Computed values

[HISS] nitrogen vacancy near the Al₂O₃/GaN(0001) interface, 3.5 Å into the GaN from interface 2, the N face, (000-1), of GaN against Al2O3, at a site bonded to 4 Ga, Fermi level at the VBM of GaN, against N2 molecules (remark: one site in one model; not converged with the cell's size; not checked against measurements): formation energy of the defect with charge q = +3 = -1.35 eV
[r2SCAN on r2SCAN+rVV10 geometries] 2H-MoSe2 (P63/mmc) with Re on 3.12% of the Mo sites (5.0×10²⁰ cm⁻³), bulk layered crystal, periodic array of neutral dopants, at the undoped r2SCAN+rVV10 lattice, no spin-orbit coupling (remark: the same calculation in HSE06 missed its lab check; the mass is rough, as the band is strongly mixed; the sampled k-points may miss some valleys): optical effective mass of electrons m*_opt = 0.704 m₀, bare plasma frequency ωp = 0.994 eV
[r2SCAN+rVV10] a-Si₄O₅N₂, one He atom (remark: not checked against measurements; a learned potential made the glass): ΔE_sol (free gas → lowest-energy site, negative if exothermic, median over 5 cells) = -0.04 eV, ΔE_sol with ZPE (most stable site, relative to the free gas, < 0 if bound, median of 5 cells) = -0.02 eV
[optB88-vdW//rev-vdW-DF2] the reaction CH3OH* → CH3O* + H* on Rh(111) precovered with 9.9 CO per nm², 1.01 nm² cell (remark: not checked against measurements): reaction energy with each species adsorbed separately = 0.42 eV